{"formula": "K3AuSn4", "sg": "Pmmn, orthorhombic", "xc": "HSE06 hybrid DFT", "calculated VBM–CBM gap [eV]": 0.72}